Relaxed structures from a DFT study of an In dangling bond (backed by two P and one O) near the interface of HfO2 on In-terminated InP(001)

They can include metastable forms and reference structures, such as a clean host or a free molecule. Learned potentials proposed many of the starting structures, and made any amorphous part.

A reaction's end (FHHf40In48O91P40), relaxed in r2SCAN:
221
Lattice="11.8136 0 0 0 11.8136 0 -0.8021 0.7051 27.9106" pbc="T T T"
In 9.146 5.559 0.139
O 1.31 1.599 0.23
In 5.28 9.255 0.208
In 11.656 8.867 0.302
In 8.77 0.386 0.669
In 11.63 3.206 0.759
In 2.756 0.144 1.133
F 10.019 10.481 1.11
P 7.162 4.52 1.492
P 10.086 7.398 1.634
P 4.053 7.557 1.625
P 7.03 10.565 1.603
P 1.417 4.888 1.69
P 4.333 1.931 1.829
P 1.134 10.346 2.004
P 10.112 1.826 2.191
In 5.705 6.106 2.997
In 8.612 9.07 2.967
In 5.694 0.215 3.235
In 11.603 6.084 3.237
In 2.706 3.35 3.251
In 11.541 0.124 3.417
In 8.451 3.288 3.37
In 2.736 8.928 3.35
P 7.134 7.59 4.551
P 1.283 1.718 4.692
P 4.261 4.743 4.682
P 9.981 10.433 4.703
P 4.19 10.544 4.708
P 7.092 1.673 4.786
P 10.054 4.695 4.758
P 1.19 7.546 4.799
In 5.677 9.015 6.128
In 2.7 0.216 6.193
In 11.535 3.133 6.165
In 5.607 3.192 6.2
In 2.725 6.104 6.218
In 8.544 6.171 6.173
In 11.508 9.052 6.214
In 8.592 11.965 6.199
P 1.191 4.63 7.638
P 10.081 1.628 7.662
P 4.143 1.713 7.673
P 7.096 4.654 7.677
P 4.174 7.607 7.68
P 10.036 7.586 7.684
P 7.124 10.478 7.659
P 1.187 10.555 7.659
In 8.582 3.124 9.102
In 2.638 3.178 9.137
In 11.527 6.102 9.128
In 2.64 9.057 9.144
In 5.638 11.998 9.059
In 5.604 6.104 9.184
In 8.588 9.033 9.191
In 11.529 11.979 9.203
P 4.15 10.569 10.545
P 7.106 1.617 10.569
P 1.176 1.723 10.632
P 10.052 4.603 10.571
P 1.146 7.59 10.64
P 4.044 4.676 10.659
P 7.111 7.553 10.659
P 10.103 10.435 10.703
In 5.548 3.09 11.954
In 5.598 9.091 12.023
In 2.693 12.048 12.015
In -0.242 3.262 12.117
In 8.586 6.012 12.103
In 8.559 11.916 12.064
In 2.53 6.138 12.213
In -0.319 8.915 12.306
P 10.018 1.697 13.429
P 6.996 4.52 13.439
P 4.112 7.717 13.542
P 1.324 10.548 13.505
P 4.169 1.655 13.584
P 7.046 10.497 13.576
P 9.993 7.332 13.735
P 0.962 4.787 13.767
In 2.832 3.44 14.738
In 11.371 11.873 14.7
In 8.321 2.899 14.844
In 5.614 6.125 14.793
In 8.403 8.881 14.993
In 2.964 9.385 15.088
In 5.765 12.108 15.073
O 10.184 10.194 15.166
O 3.979 5.078 15.609
In 10.995 6.007 15.789
O 7.219 1.498 15.93
O 9.487 4.321 15.892
O 7.088 7.164 15.883
O 4.462 10.636 16.021
H 2.126 8.946 16.522
O -0.416 7.94 16.735
O 2.488 3.081 16.791
O -0.197 11.83 16.766
Hf 10.699 9.867 17.049
O 0.922 5.642 17.14
O 8.603 9.05 17.149
Hf 3.096 5.111 17.433
O 5.037 1.167 17.602
O 6.967 3.632 17.689
Hf 8.897 4.1 17.789
O 2.965 7.117 17.849
O 6.796 11.248 17.771
O 9.09 2.059 17.912
O 10.23 5.77 17.934
Hf 7.164 7.403 17.868
O -0.044 2.818 17.98
Hf 4.814 10.868 17.959
Hf 7.083 1.528 18.14
Hf 3.36 2.017 18.236
Hf 0.947 7.546 18.242
O 5.798 8.813 18.254
O 0.568 9.544 18.344
O 9.726 11.141 18.304
Hf 10.907 1.083 18.385
O 4.36 3.858 18.356
O 5.443 6.315 18.358
O 2.904 11.785 18.42
Hf 0.039 4.552 18.814
O 7.813 5.606 18.947
Hf 8.083 10.185 19.008
O 2.009 4.864 19.223
Hf 5.952 4.565 19.445
Hf 4.219 7.667 19.417
O 8.475 7.985 19.392
O 3.958 9.775 19.531
O 9.895 4.145 19.607
O 0.427 11.896 19.621
Hf 1.845 10.434 19.679
O 6.279 2.588 19.839
O -0.246 6.861 19.898
O 7.699 12.27 19.888
Hf 9.48 6.335 20.025
O 2.117 8.181 19.956
O 3.044 2.478 20.153
O 10.371 1.492 20.516
O 4.124 5.624 20.503
O 6.776 9.813 20.61
O 9.484 10.13 20.59
O 4.973 12.106 20.65
O 0.275 4.061 20.805
Hf 2.283 4.298 21.179
O 0.514 9.889 21.35
Hf 10.929 11.47 21.257
Hf 6.733 1.39 21.394
O 4.832 8.001 21.378
Hf 4.951 10.218 21.426
Hf 10.209 3.286 21.474
O 6.457 4.979 21.485
O 2.803 11.082 21.497
O 9.262 5.201 21.729
Hf 0.946 7.785 21.723
Hf 3.342 1.252 21.752
O 8.21 2.719 22.062
Hf 8.194 9.876 22.097
O 1.93 2.666 22.319
Hf 4.981 6.133 22.324
O 1.787 5.975 22.371
O 4.97 2.085 22.519
O 8.215 7.948 22.465
O 6.689 11.387 22.595
O 0.409 12.257 22.628
O 9.64 11.213 22.832
O -0.499 7.703 22.958
O 2.264 8.746 22.989
O 3.871 4.523 23.059
Hf 7.817 4.585 23.163
O -0.669 3.384 23.281
Hf 1.599 10.673 23.27
O 4.58 10.184 23.407
O 2.728 0.764 23.76
O 6.497 6.066 23.838
Hf 0.718 2.044 23.928
O 4.004 6.799 24.117
O 8.028 9.81 24.225
O 6.49 3.282 24.302
O 9.057 5.904 24.294
O -0.087 10.003 24.302
Hf 4.548 2.995 24.381
Hf 2.189 5.666 24.416
Hf 8.035 7.717 24.454
O 8.89 3.393 24.648
Hf 6.236 10.835 24.596
O 2.116 3.584 24.682
O 10.804 0.894 24.762
O 0.151 5.884 24.819
O 5.983 8.475 24.753
Hf 3.696 8.801 24.774
Hf 9.85 10.773 24.807
Hf -0.141 8.028 24.937
O 5.258 0.911 24.953
O 2.426 10.368 25.124
Hf 10.4 4.627 25.151
O 1.941 7.589 25.294
O 7.913 11.957 25.301
O 9.761 8.537 25.38
Hf 7.686 2.089 25.57
Hf 5.475 6.558 25.697
Hf 3.4 12.085 25.765
O 1.396 1.195 25.913
O -0.139 3.19 25.895
O 4.903 4.638 25.922
O 4.804 10.418 26.066
O 3.68 2.38 26.36
O 7.334 6.855 26.366
O 4.164 7.784 26.638
Hf -0.668 1.159 26.662
Hf 1.812 3.248 26.672
O 2.191 5.209 26.7
O 10.604 11.036 26.743
O 9.275 1.833 26.985
O 9.816 5.016 27.123
O 0.184 8.232 27.08
O 6.692 2.358 27.283
In 1.968 7.168 27.523
O 3.157 11.6 27.733
In 5.066 3.544 27.788

A reaction's end (FH2Hf40In48O91P40, net moment 1 μB), relaxed in HSE06:
222
Lattice="11.8136 0 0 0 11.8136 0 -0.8021 0.7051 27.9106" pbc="T T T"
In 9.236 5.465 0.145
O 1.268 1.684 0.215
In 11.716 8.78 0.261
In 5.311 9.346 0.274
In 8.693 0.68 0.692
In 11.63 3.353 0.783
In 2.707 0.186 1.124
P 7.098 4.581 1.51
P 10.039 7.508 1.643
P 4.061 7.627 1.628
P 7.198 10.624 1.643
P 1.461 4.959 1.748
P 4.303 1.94 1.846
P 1.055 10.395 1.971
P 10.184 1.877 2.231
In 5.641 6.106 3.011
In 5.71 0.286 3.248
In 11.581 6.172 3.212
In 8.631 9.052 3.152
In 2.714 3.385 3.284
In 8.445 3.356 3.335
In 2.697 8.987 3.324
In 11.553 0.156 3.494
P 7.086 7.585 4.586
P 1.291 1.755 4.724
P 10.059 4.741 4.734
P 4.24 4.771 4.741
P 4.199 10.576 4.676
P 7.119 1.728 4.787
P 1.188 7.597 4.801
P 9.998 10.489 4.794
In 5.655 9.05 6.142
In 2.721 0.242 6.197
In 8.581 0.213 6.242
In 5.617 3.221 6.216
In 11.52 3.181 6.167
In 2.698 6.144 6.236
In 8.551 6.183 6.184
In 11.533 9.075 6.258
P 1.175 4.662 7.649
P 4.152 1.736 7.679
P 10.086 1.677 7.681
P 7.105 4.677 7.69
P 4.163 7.636 7.691
P 10.038 7.603 7.691
P 7.113 10.509 7.663
P 1.212 10.588 7.675
In 2.634 3.202 9.129
In 8.585 3.156 9.124
In 11.515 6.12 9.146
In 5.631 12.018 9.073
In 5.603 6.129 9.179
In 2.645 9.082 9.163
In 8.585 9.055 9.183
In 11.535 12.008 9.201
P 7.108 1.636 10.568
P 1.178 1.746 10.627
P 10.053 4.621 10.594
P 4.044 4.696 10.645
P 1.144 7.608 10.641
P 7.117 7.569 10.649
P 4.151 10.59 10.56
P 10.108 10.451 10.687
In 5.546 3.11 11.939
In 5.606 9.1 12.012
In 8.563 11.926 12.046
In 2.683 12.069 12.013
In -0.241 3.267 12.125
In 8.582 6.032 12.108
In 2.529 6.149 12.2
In -0.32 8.928 12.3
P 10.016 1.693 13.423
P 6.991 4.532 13.426
P 4.114 7.727 13.517
P 1.315 10.566 13.497
P 4.171 1.672 13.562
P 7.06 10.499 13.558
P 9.995 7.344 13.736
P 0.975 4.792 13.758
In 2.844 3.448 14.734
In 11.353 11.866 14.704
In 8.306 2.892 14.82
In 5.606 6.136 14.775
In 8.403 8.889 14.994
In 5.766 12.109 15.033
In 2.976 9.404 15.057
O 10.184 10.184 15.171
O 3.986 5.085 15.602
In 11 6.006 15.782
O 7.191 1.507 15.91
O 9.474 4.305 15.868
O 7.063 7.171 15.873
O 4.466 10.656 15.999
H 2.158 8.922 16.486
O -0.414 7.928 16.738
O 2.509 3.075 16.779
O -0.215 11.82 16.761
O 0.932 5.634 17.132
O 8.596 9.043 17.142
Hf 10.704 9.857 17.052
Hf 3.096 5.103 17.426
O 5.036 1.154 17.626
O 6.973 3.612 17.704
Hf 8.903 4.078 17.765
O 6.792 11.24 17.78
O 9.086 2.038 17.901
O 10.246 5.736 17.904
O 2.969 7.103 17.858
Hf 7.165 7.408 17.856
Hf 4.813 10.859 17.947
O -0.043 2.789 17.973
Hf 7.075 1.517 18.142
Hf 3.365 2.015 18.243
Hf 0.953 7.539 18.236
O 5.792 8.812 18.248
O 0.593 9.536 18.328
O 9.732 11.114 18.314
Hf 10.897 1.064 18.392
O 4.365 3.857 18.352
O 5.459 6.321 18.384
O 2.909 11.782 18.427
Hf 0.051 4.528 18.795
O 7.831 5.598 18.905
Hf 8.077 10.182 19.029
O 2.017 4.826 19.208
Hf 5.963 4.555 19.433
Hf 4.224 7.667 19.421
O 8.483 7.971 19.383
O 3.965 9.777 19.539
O 9.904 4.128 19.578
O 0.42 11.872 19.628
Hf 1.851 10.428 19.686
O 6.271 2.574 19.846
O -0.239 6.841 19.87
O 7.685 12.261 19.889
Hf 9.491 6.312 19.987
O 2.117 8.181 19.954
O 3.054 2.46 20.163
O 10.368 1.463 20.516
O 4.118 5.622 20.506
O 6.779 9.799 20.627
O 9.466 10.133 20.607
O 4.971 12.097 20.693
O 0.276 4.047 20.786
Hf 2.283 4.284 21.17
Hf 10.93 11.444 21.269
Hf 6.718 1.374 21.4
Hf 10.201 3.267 21.445
O 4.829 7.997 21.377
O 0.523 9.878 21.354
O 6.46 4.987 21.466
Hf 4.961 10.206 21.454
O 2.808 11.069 21.521
O 9.265 5.188 21.692
Hf 0.972 7.779 21.726
Hf 3.337 1.241 21.77
O 8.203 2.717 22.041
Hf 8.192 9.864 22.132
O 1.931 2.658 22.321
Hf 4.985 6.13 22.32
O 1.806 5.968 22.359
O 4.957 2.074 22.543
O 8.196 7.947 22.507
O 6.689 11.36 22.617
O 0.408 12.233 22.641
O 9.674 11.146 22.865
O -0.479 7.716 22.951
O 2.262 8.741 23.003
O 3.872 4.527 23.063
Hf 7.814 4.585 23.137
O -0.666 3.336 23.237
Hf 1.597 10.659 23.294
O 4.612 10.155 23.444
O 2.705 0.761 23.789
O 6.502 6.057 23.831
Hf 0.728 2.022 23.935
O 4.023 6.803 24.105
O 6.476 3.295 24.292
O 9.075 5.884 24.256
O 8.033 9.795 24.262
Hf 4.529 2.991 24.397
Hf 2.233 5.651 24.404
O -0.07 9.995 24.368
Hf 8.058 7.694 24.491
O 8.888 3.379 24.606
Hf 6.252 10.821 24.648
O 2.159 3.561 24.675
O 10.826 0.834 24.8
O 0.198 5.863 24.759
O 5.992 8.448 24.805
Hf 3.715 8.783 24.805
Hf 9.847 10.748 24.85
Hf -0.11 8 24.92
O 5.245 0.904 24.99
Hf 10.45 4.595 25.046
O 2.447 10.358 25.136
O 7.92 12.019 25.201
O 1.962 7.567 25.288
O 9.799 8.514 25.386
Hf 7.671 2.121 25.535
Hf 5.507 6.545 25.701
O -0.102 3.113 25.776
Hf 3.393 12.077 25.798
O 4.862 4.637 25.908
O 1.404 1.153 25.988
O 4.795 10.414 26.118
O 3.673 2.382 26.388
O 7.371 6.756 26.368
O 4.156 7.721 26.644
Hf -0.692 1.186 26.681
Hf 1.801 3.238 26.656
O 2.17 5.194 26.715
O 10.48 11.069 26.869
O 9.233 1.846 26.988
O 9.981 4.974 26.991
O 0.248 8.205 27.079
F 7.559 9.825 27.057
O 6.658 2.449 27.275
In 2.044 7.158 27.511
In 5.014 3.616 27.8
H 7.328 10.301 27.837
O 3.179 11.641 27.792

A reaction's end (FH2Hf40In48O91P40, net moment 1 μB), relaxed in HSE06:
222
Lattice="11.8136 0 0 0 11.8136 0 -0.8021 0.7051 27.9106" pbc="T T T"
O 1.324 1.644 0.24
In 9.135 5.602 0.163
In 11.711 8.812 0.219
In 5.433 9.334 0.173
In 8.817 0.459 0.605
In 11.651 3.239 0.779
H 9.176 10.518 0.766
In 2.765 0.158 1.12
P 7.18 4.503 1.517
P 10.09 7.481 1.644
P 4.128 7.624 1.586
P 1.438 4.912 1.713
P 7.047 10.514 1.814
P 4.343 1.929 1.866
P 1.085 10.373 1.959
P 10.141 1.82 2.199
In 5.684 6.096 2.975
In 11.623 6.124 3.232
In 8.587 8.963 3.166
In 5.69 0.299 3.336
In 2.706 3.359 3.266
In 2.74 8.95 3.287
In 8.478 3.293 3.379
In 11.568 0.148 3.457
P 7.091 7.512 4.627
P 1.301 1.725 4.72
P 4.266 4.747 4.692
P 10.082 4.71 4.75
P 10.01 10.444 4.734
P 4.181 10.542 4.707
P 7.135 1.714 4.84
P 1.222 7.579 4.783
In 2.712 0.215 6.214
In 8.61 0.157 6.232
In 11.546 3.15 6.175
In 5.618 3.219 6.226
In 2.732 6.119 6.212
In 8.572 6.134 6.214
In 5.66 9.022 6.151
In 11.544 9.054 6.229
P 1.205 4.643 7.636
P 10.101 1.639 7.673
P 4.157 1.718 7.675
P 7.111 4.651 7.711
P 4.174 7.606 7.693
P 10.059 7.587 7.682
P 7.129 10.478 7.661
P 1.204 10.556 7.676
In 8.597 3.118 9.125
In 2.648 3.184 9.134
In 11.54 6.103 9.136
In 5.645 12.001 9.064
In 5.615 6.113 9.196
In 8.603 9.03 9.186
In 2.65 9.057 9.162
In 11.543 11.983 9.211
P 4.162 10.572 10.548
P 7.115 1.611 10.569
P 1.19 1.727 10.624
P 10.069 4.603 10.576
P 4.056 4.677 10.65
P 1.155 7.588 10.643
P 7.131 7.555 10.654
P 10.115 10.432 10.694
In 5.558 3.092 11.945
In 5.618 9.092 12.014
In 2.7 12.054 12.012
In -0.227 3.255 12.119
In 8.599 6.01 12.105
In 8.568 11.907 12.055
In 2.541 6.132 12.206
In -0.308 8.912 12.306
P 10.022 1.687 13.413
P 7.005 4.517 13.423
P 4.127 7.715 13.513
P 1.328 10.553 13.493
P 4.181 1.659 13.566
P 7.061 10.492 13.567
P 10.001 7.332 13.735
P 0.984 4.779 13.753
In 2.852 3.438 14.737
In 11.362 11.859 14.691
In 8.319 2.882 14.828
In 5.618 6.123 14.774
In 8.411 8.882 14.997
In 2.992 9.395 15.057
In 5.774 12.106 15.053
O 10.191 10.181 15.16
O 3.993 5.079 15.596
In 10.991 6.011 15.793
O 7.201 1.506 15.915
O 9.469 4.306 15.87
O 7.069 7.16 15.875
O 4.469 10.65 16.002
H 2.151 8.894 16.465
O -0.42 7.937 16.735
O -0.217 11.832 16.745
O 2.512 3.074 16.779
Hf 10.707 9.868 17.048
O 0.931 5.648 17.123
O 8.6 9.051 17.138
Hf 3.099 5.107 17.424
O 5.046 1.157 17.619
O 6.974 3.611 17.718
Hf 8.905 4.078 17.773
O 6.797 11.245 17.789
O 9.081 2.04 17.904
O -0.075 2.821 17.945
O 10.241 5.742 17.898
O 2.977 7.104 17.857
Hf 7.157 7.408 17.86
Hf 4.819 10.857 17.954
Hf 7.077 1.518 18.168
Hf 3.379 2.02 18.242
Hf 0.961 7.552 18.223
O 5.779 8.814 18.23
O 4.372 3.865 18.347
O 0.604 9.55 18.308
O 9.741 11.124 18.316
Hf 10.9 1.081 18.376
O 5.461 6.328 18.411
O 2.917 11.789 18.417
Hf 0.045 4.546 18.793
O 7.831 5.6 18.909
Hf 8.084 10.18 19.031
O 2.016 4.825 19.193
Hf 5.968 4.55 19.444
Hf 4.224 7.686 19.429
O 8.478 7.973 19.375
O 3.968 9.787 19.541
O 9.9 4.151 19.59
O 0.425 11.892 19.604
Hf 1.856 10.444 19.677
O 6.275 2.572 19.867
O -0.239 6.85 19.857
O 2.114 8.191 19.943
O 7.693 12.263 19.906
Hf 9.488 6.321 19.988
O 3.062 2.469 20.158
O 10.37 1.492 20.496
O 4.102 5.602 20.526
O 6.775 9.792 20.61
O 9.461 10.124 20.6
O 4.975 12.111 20.699
O 0.278 4.058 20.779
Hf 2.287 4.292 21.157
Hf 10.911 11.464 21.234
O 0.506 9.892 21.328
Hf 6.731 1.364 21.434
O 4.825 7.994 21.38
Hf 10.207 3.285 21.461
O 6.464 5 21.47
Hf 4.981 10.227 21.483
O 2.802 11.088 21.505
O 9.272 5.215 21.707
Hf 0.955 7.789 21.707
Hf 3.345 1.252 21.769
O 8.214 2.739 22.053
Hf 8.175 9.887 22.132
O 1.937 2.676 22.311
Hf 4.978 6.13 22.326
O 1.789 5.973 22.352
O 8.165 7.963 22.514
O 4.966 2.072 22.564
O 6.677 11.348 22.604
O 0.392 12.27 22.597
O 9.662 11.188 22.826
O -0.491 7.71 22.939
O 2.248 8.757 22.962
O 3.878 4.522 23.096
Hf 7.829 4.615 23.139
Hf 1.558 10.679 23.243
O -0.665 3.368 23.253
O 4.613 10.154 23.454
O 2.688 0.772 23.763
O 6.487 6.049 23.84
Hf 0.716 2.052 23.907
O 3.995 6.798 24.109
O 6.497 3.281 24.299
O 9.059 5.928 24.3
O 8.047 9.817 24.25
O -0.126 10.012 24.306
Hf 4.555 2.991 24.406
Hf 2.183 5.669 24.386
Hf 8.026 7.738 24.498
O 8.907 3.445 24.617
O 2.108 3.585 24.677
O 10.855 0.883 24.775
O 0.141 5.884 24.806
O 5.985 8.439 24.799
Hf 3.664 8.811 24.762
Hf 6.269 10.81 24.794
Hf 9.822 10.81 24.813
Hf -0.15 8.038 24.903
O 5.221 0.869 25.028
O 8.015 12.13 25.013
O 2.34 10.373 25.084
Hf 10.391 4.668 25.183
O 1.919 7.586 25.247
O 9.776 8.533 25.428
Hf 7.725 2.145 25.532
Hf 5.468 6.546 25.685
Hf 3.346 12.061 25.761
O -0.145 3.206 25.889
O 1.391 1.208 25.954
O 4.939 4.607 25.966
O 4.588 10.337 26.029
O 3.667 2.393 26.383
O 7.324 6.809 26.387
O 4.12 7.709 26.627
Hf -0.65 1.196 26.66
Hf 1.811 3.273 26.654
O 2.189 5.226 26.694
F 6.957 10.452 26.706
O 10.498 11.095 26.832
O 9.308 1.931 26.957
O 0.252 8.22 27.074
O 9.823 5.056 27.169
O 6.695 2.282 27.311
In 2.064 7.193 27.473
In 5.081 3.5 27.794
O 3.21 11.632 27.772

A reaction's end (FHHf40In48O91P40), relaxed in HSE06:
221
Lattice="11.8136 0 0 0 11.8136 0 -0.8021 0.7051 27.9106" pbc="T T T"
O 1.319 1.611 0.229
In 9.14 5.574 0.158
In 11.685 8.876 0.307
In 5.292 9.331 0.251
In 8.78 0.402 0.695
In 11.644 3.224 0.783
F 10.023 10.502 1.117
In 2.757 0.169 1.153
P 7.174 4.516 1.517
P 10.105 7.414 1.641
P 4.078 7.576 1.613
P 7.054 10.585 1.65
P 1.435 4.892 1.71
P 4.349 1.933 1.856
P 1.144 10.359 2.017
P 10.132 1.835 2.206
In 5.711 6.112 2.999
In 8.623 9.061 2.996
In 11.614 6.092 3.242
In 5.705 0.226 3.267
In 2.716 3.352 3.268
In 2.752 8.932 3.343
In 11.547 0.125 3.432
In 8.47 3.29 3.384
P 7.138 7.586 4.562
P 1.291 1.719 4.702
P 4.272 4.75 4.689
P 9.992 10.436 4.718
P 4.195 10.544 4.715
P 7.109 1.684 4.801
P 10.07 4.7 4.763
P 1.206 7.553 4.795
In 5.683 9.019 6.131
In 2.708 0.216 6.196
In 11.545 3.138 6.169
In 5.619 3.2 6.205
In 2.732 6.11 6.218
In 8.557 6.169 6.175
In 11.524 9.052 6.215
In 8.601 11.969 6.209
P 1.2 4.635 7.636
P 10.092 1.632 7.663
P 4.152 1.715 7.668
P 7.108 4.657 7.678
P 4.182 7.609 7.679
P 10.048 7.586 7.679
P 7.13 10.48 7.659
P 1.197 10.554 7.659
In 8.592 3.126 9.099
In 2.646 3.178 9.128
In 11.532 6.1 9.124
In 2.648 9.057 9.14
In 5.641 11.999 9.054
In 5.613 6.107 9.175
In 8.599 9.031 9.18
In 11.537 11.978 9.195
P 4.155 10.57 10.539
P 7.112 1.618 10.556
P 1.181 1.722 10.618
P 10.061 4.601 10.569
P 4.053 4.677 10.641
P 7.125 7.55 10.645
P 1.151 7.588 10.63
P 10.112 10.432 10.689
In 5.556 3.094 11.932
In 5.609 9.085 12
In 8.567 11.913 12.039
In 2.692 12.049 12.001
In -0.236 3.252 12.109
In 8.592 6.009 12.095
In 2.535 6.132 12.192
In -0.312 8.91 12.292
P 10.017 1.686 13.415
P 6.998 4.519 13.422
P 4.119 7.713 13.509
P 7.061 10.486 13.55
P 1.319 10.552 13.489
P 4.174 1.66 13.553
P 0.977 4.777 13.746
P 9.996 7.329 13.729
In 2.848 3.438 14.727
In 11.356 11.857 14.692
In 8.314 2.887 14.822
In 5.609 6.123 14.771
In 8.404 8.877 14.987
In 2.981 9.393 15.047
In 5.773 12.102 15.021
O 10.183 10.178 15.161
O 3.983 5.079 15.599
In 10.987 6.005 15.784
O 7.189 1.506 15.907
O 9.468 4.305 15.876
O 7.061 7.161 15.875
O 4.465 10.656 15.987
H 2.166 8.918 16.48
O -0.426 7.931 16.736
O 2.499 3.072 16.773
O -0.228 11.829 16.752
Hf 10.695 9.861 17.045
O 0.915 5.636 17.13
O 8.59 9.048 17.136
Hf 3.076 5.1 17.417
O 5.028 1.158 17.623
O 6.962 3.621 17.703
Hf 8.892 4.086 17.774
O 6.784 11.244 17.775
O 9.074 2.046 17.902
O 10.23 5.744 17.91
O 2.956 7.099 17.854
Hf 7.153 7.411 17.858
Hf 4.804 10.862 17.933
O -0.062 2.805 17.971
Hf 7.065 1.523 18.139
Hf 3.358 2.018 18.24
Hf 0.94 7.541 18.235
O 5.779 8.816 18.239
O 4.352 3.865 18.349
O 0.584 9.54 18.317
O 9.722 11.122 18.306
Hf 10.886 1.075 18.382
O 5.451 6.328 18.395
O 2.9 11.784 18.415
Hf 0.033 4.539 18.802
O 7.816 5.603 18.918
Hf 8.071 10.188 19.018
O 2.002 4.835 19.206
Hf 5.949 4.56 19.44
Hf 4.21 7.67 19.417
O 8.469 7.979 19.381
O 3.953 9.779 19.527
O 9.889 4.144 19.594
O 0.406 11.879 19.613
Hf 1.837 10.435 19.674
O 6.266 2.583 19.844
O -0.254 6.848 19.873
O 2.105 8.185 19.949
O 7.679 12.271 19.884
Hf 9.474 6.321 19.999
O 3.041 2.467 20.157
O 10.365 1.486 20.515
O 4.104 5.609 20.518
O 6.766 9.812 20.62
O 9.46 10.139 20.599
O 4.967 12.108 20.69
O 0.267 4.057 20.792
Hf 2.275 4.292 21.167
O 0.511 9.888 21.346
Hf 10.92 11.465 21.257
Hf 6.719 1.391 21.399
O 4.819 7.993 21.369
Hf 4.94 10.212 21.43
Hf 10.202 3.288 21.468
O 6.451 4.987 21.481
O 2.796 11.084 21.496
O 9.255 5.202 21.714
Hf 0.958 7.789 21.73
Hf 3.339 1.253 21.767
O 8.205 2.728 22.062
Hf 8.18 9.883 22.116
O 1.928 2.669 22.32
Hf 4.973 6.127 22.326
O 1.789 5.97 22.366
O 4.963 2.093 22.534
O 8.191 7.962 22.493
O 6.69 11.389 22.608
O 0.398 12.255 22.625
O 9.643 11.191 22.842
O -0.477 7.709 22.968
O 2.267 8.752 22.983
O 3.876 4.525 23.089
Hf 7.817 4.587 23.162
O 11.134 3.375 23.269
Hf 1.59 10.673 23.268
O 4.593 10.166 23.415
O 2.704 0.752 23.758
O 6.488 6.058 23.844
Hf 0.707 2.047 23.919
O 4 6.797 24.119
O 8.014 9.818 24.249
O 6.503 3.269 24.319
O 9.047 5.905 24.299
O -0.088 10.006 24.314
Hf 4.562 3 24.4
Hf 2.18 5.67 24.412
Hf 8.027 7.721 24.472
Hf 6.222 10.845 24.611
O 8.894 3.407 24.656
O 2.097 3.59 24.678
O 10.797 0.892 24.772
O 0.139 5.889 24.831
O 5.976 8.465 24.783
Hf 3.697 8.795 24.787
Hf 9.849 10.773 24.817
Hf -0.139 8.034 24.946
O 5.221 0.901 24.956
O 2.429 10.367 25.118
Hf 10.39 4.641 25.176
O 1.934 7.591 25.279
O 7.899 11.973 25.302
O 9.761 8.544 25.381
Hf 7.711 2.099 25.592
Hf 5.471 6.547 25.7
Hf 3.378 12.086 25.769
O 1.387 1.206 25.909
O -0.151 3.19 25.894
O 4.92 4.624 25.958
O 4.796 10.418 26.093
O 3.669 2.387 26.365
O 7.328 6.847 26.384
O 4.139 7.746 26.629
Hf -0.664 1.166 26.665
Hf 1.805 3.258 26.658
O 2.183 5.219 26.694
O 10.613 11.039 26.753
O 9.279 1.834 27.004
O 0.207 8.237 27.094
O 9.815 5.024 27.155
O 6.694 2.345 27.3
In 1.994 7.176 27.511
O 3.145 11.627 27.747
In 5.08 3.533 27.809
